## Bi2Se2ICl [Pmn2_1]
PBEsol results
remark: doubtful: the cell and its end members may not have kept one structure
enthalpy of mixing ΔH_mix from the Pnma end members BiSeI and BiSeCl: 10.33 meV/atom